Simulation summary

According to DFT (PBEsol), NbCoPtSi2 (I-4m2) (remark: doubtful) has a density of states within about 0.4 eV of the Fermi energy of 0.636 states/eV per atom.
At the DFT (PBEsol) level, a (100)-oriented surface of Hf2Ta3 (#12) (d_slab = 20.7 Å) shows a work function Φ of 3.43 eV.
According to r2SCAN meta-GGA, the (001) surface of SnZnSi2O6 (C2/c) (10.2 Å film) has a nearest-neighbor distance averaged over all atoms of 1.687 Å, a geometric slab thickness excluding atomic radii of 9.777 Å and a shortest interatomic contact of 1.589 Å.
According to rSCAN, a (100)-oriented surface of GaB2N3 (#44) (d_slab = 5.4 Å) has an electron affinity χ of 3.39 eV.
At the rev-vdW-DF2 level, GeSb2Te4 (#166) shows a density of states within about 0.4 eV of the Fermi energy of 0.472 states/eV per atom.
According to LAK, a (100)-oriented surface of GeSi5 (#44) (hydrogen-terminated film, 7.8 Å thick) has an electron affinity χ of 3.16 eV.
According to DFT (PBEsol), the (11-20) surface of γ-MoC (P-6m2) (8.7 Å film) has a work function Φ of 4.34 eV. When MoC (phase not stated) is measured, the work function is 3.8 eV.
At the revTPSS level, the (100) surface of YSc2InN4 (I-4m2) (4.6 Å film) shows an E_vac − E_VBM of 3.49 eV.